amorphous In-Ga-Zn-O (In:Ga:Zn = 2:3:1), Ga atom (bonded to 4 O and 1 H; to 4 O without the defect; 1.97 Å from the defect) at interstitial H (charge -1; as H on metal; nearest metals Ga at 1.9 Å, Ga at 2.0 Å, In at 2.0 Å, Zn at 2.6 Å and In at 3.3 Å) by LAK on r2SCAN geometries (remark: such values missed their lab check; a learned potential made the glass; usually not the lowest form at this charge) -> NQCC C_Q for Ga-71 24.6 MHz
TaSi2 in P6222, interstitial B next to a vacancy of Ta, in a hole beside the vacant site by DFT (r2SCAN) (remark: not checked against measurements) -> formation energy relative to that of off-center B on Ta's site -0.93 eV, formation energy above that of the most favorable B site, at the Ta-rich extreme where the formation energy of a native defect falls to zero 4.76 eV, formation energy above that of the most favorable B site, at the Si-rich extreme where the formation energy of a native defect falls to zero 0.00 eV, formation energy above that of the most favorable B site, for chemical potentials at the middle of their allowed range 1.64 eV
ZB GaAs, magnesium–vacancy defect pair (Mg_Ga–V_As), energetically preferred configuration in each charge state by DFT (r2SCAN) -> trace of the relaxation volume tensor for q = -1, E_F at the VBM -17.1 Å3, relaxation volume in charge state -1 with the Fermi level at the conduction band minimum -34.8 Å3, minimum dE_f/dε over defect orientations for biaxial tensile strain in the (001) plane, q = -1, E_F at the VBM 60 meV/%, maximum dE_f/dε over defect orientations for biaxial tensile strain in the (001) plane, q = -1, E_F at the VBM 146 meV/%, minimum ∂E_form/∂ε over orientations, uniaxial tension along [110] with lateral relaxation, charge state -1, Fermi level at E_v 2 meV/%, maximum strain derivative of the defect formation energy over orientations, uniaxial tension along [110], charge state -1, Fermi level at the VBM 84 meV/%
interstitial nitrogen just below the Si/Ti-terminated (0001) surface of Ti5Si3, most stable subsurface site at depths of 2.15 to 4.3 Å, 2.1 N per nm² by rev-vdW-DF2 (remark: this method missed its lab check on pure metals) -> ΔE_abs for NH3(g) → N(abs) + 3/2 H2(g) (negative if exothermic) -3.43 eV, relative energy vs. surface N -1.70 eV
bare Ta(110) slab, surface Ta atom (bonded to 10 Ta, and to 2 O of the adsorbate; 0.1 Å above the adsorbate-free surface's top heavy atom) beside reacted O2 (split into 2 × O (on Ta)), surface coverage 0.81 nm⁻² by r2SCAN ΔSCF on r2SCAN+rVV10 geometries (remark: other products may be lower) -> Ta 4f7/2 binding energy (referenced to the Fermi level, calibrated to one measured line) 22.74 eV, Ta 4f7/2 BE shift from the substrate signal 1.17 eV, initial-state contribution to the Ta 4f7/2 core-level shift relative to the substrate peak 1.23 eV, ΔBE_final(Ta 4f7/2) vs. substrate peak -0.06 eV
gaseous GaMe3(OMe2), name: (dimethyl ether)trimethylgallium by binary-encounter-Bethe (BEB) theory on Hartree-Fock orbitals with an ωB97M-V threshold (remark: this method missed its lab check) -> maximum total electron ionization cross section σ_max 19.5 Å²
TiO2 (anatase, 16 f.u.) with Bi on 1 of the Ti sites and F on 1 of the O sites, lowest in energy of the arrangements tried, cell shape and volume relaxed, space group P1, parent anatase cell axes with a ≤ b by DFT-LDA (remark: the same calculation in r2SCAN+rVV10 missed its lab check; functionals give different space groups; the cell is polar, so this may be a frozen ferroelectric's response) -> soft-mode frequency (E ∥ a) 256 1/cm, soft TO mode frequency for E ∥ b 41 1/cm, soft TO mode frequency for E ∥ c 324 1/cm, soft-mode fraction of the ionic dielectric constant along a 0.34, fraction of the b-axis ionic permittivity due to the soft mode 0.17, Δε_soft/ε_ion along c 0.17
In vacancy near the pseudomorphic In0.5Ga0.5As/InP(001) interface, 8.1 Å into the In0.5Ga0.5As from interface 1, site bonded to 4 As by hybrid DFT (HSE06) (remark: one site in one model; one charge is only metastable; the defect moves or rebonds away from this site; not converged with the cell's size; this method missed its lab check) -> thermodynamic charge-state transition energy (+2/+1) from the valence band top of In0.5Ga0.5As -0.20 eV, (+2/+1) charge transition level below the CBM of In0.5Ga0.5As 0.71 eV, thermodynamic charge-state transition energy (+2/+1) from the valence band top of InP 0.27 eV, (+2/+1) charge transition level below the CBM of InP 1.05 eV, thermodynamic charge-state transition energy (+1/0) from the valence band top of In0.5Ga0.5As 0.79 eV, (+1/0) charge transition level below the CBM of In0.5Ga0.5As -0.27 eV
amorphous Ga-Zn oxide (Ga:Zn = 2:1), Ga atom (bonded to 4 O; 3.67 Å from the defect) at interstitial H (charge -1; as H on metal; nearest metals Ga at 1.6 Å, Ga at 2.7 Å, Zn at 2.8 Å, Zn at 3.0 Å and Ga at 3.0 Å) by LAK on r2SCAN geometries (remark: such values missed their lab check; a learned potential made the glass; usually not the lowest form at this charge; includes a lasting rearrangement of the glass) -> NQCC C_Q for Ga-71 -15.8 MHz
4H-SiC, chlorine–silicon defect pair (Cl_C–Si_C), 4H polytype, charge +1, on the C site with 4 Si at 1.88 to 1.90 Å and the C site with 4 Si at 1.89 Å, atom: Cl with 4 Si at 2.23 to 2.65 Å, part of the defect by PBEsol ΔSCF on r2SCAN geometries (remark: such values missed their lab check, which had only other elements) -> Cl 2p binding energy minus that of chlorine substituting for carbon in charge state +3 -1.19 eV
Ti-doped polar orthorhombic Hf0.25Zr0.75O2 (Pca2₁) with Ti on 6.25% of cation sites, cell and ions relaxed to zero stress, single Zr23Hf7Ti2O64 SQS cell by r2SCAN+rVV10 -> effective coordination number of oxygen 3.4, mean bond length around O 2.129 Å
Ti at the Σ5 (310)[001] symmetric tilt grain boundary in bcc W, replacing W, 6.3 solute atoms per nm² by PBEsol + SOC + Landauer transport (remark: the same calculation in r2SCAN missed its lab check on pure metals' clean boundaries; the solute hardly binds there; the solute's site lies off the boundary plane; may not be converged) -> segregation-induced change in GB specific resistance 0.52 fΩ m², AR 1.76 fΩ m², R̄ 58.7 %, Landauer conductance per unit cross-sectional area 0.3330 ×10¹⁵ S/m²